First-principles data

Ca6Pt2Ag (space group Immm) / r2SCAN / mean Bader charge (Ca): 1.16 e / mean Bader charge (Pt): -2.47 e / mean Bader charge (Ag): -2.00 e
CsSb4F13 (space group I-4) / r2SCAN / electrons per atom (filled shells, F 2p): 5.6 / band centre from the valence band top (filled shells, F 2p): -3.09 eV